Calculated properties

compound	symmetry	functional	remark	lowest optical phonon at the zone centre (negative if imaginary) [cm⁻¹]
CdHgW2O8	P2	PET-OMAD-S (machine-learned potential)	-	60.57
CdI2-type magnesium iodide	-	PBE+D3	doubtful	63.90
ZrS2	P-3m1	r2SCAN+rVV10	-	163.7
tetragonal ordered Sn₀.₂₅Ge₀.₇₅	P4̄m2, No. 115	PET-OMAD-S (machine-learned potential)	-	53.94